Computed values

HInS (P-1, triclinic), neutral H-site vacancy, periodic cell with 24 atoms / rVV10 / total spin magnetic moment of the cell: 1 μ_B
Sn3Si3N8 (C2), neutral N vacancy (site 1 of 4), 28-atom cell / mBEEF / total spin magnetic moment of the cell: 1 μ_B / largest local spin magnetic moment μ_spin: 0.148 μ_B
ordered Ga0.125Al0.875P (P-42m, tetragonal), neutral P-site vacancy (next to 3 Al and 1 Ga), periodic cell with 64 atoms / r2SCAN+D4 / total spin magnetic moment of the cell: 1 μ_B / largest local spin magnetic moment μ_spin: 0.193 μ_B
F4K2Pd (P4/mmm, tetragonal), neutral K-site vacancy, periodic cell with 28 atoms / PBEsol / total spin magnetic moment of the cell: 1 μ_B / largest local spin magnetic moment μ_spin: 0.187 μ_B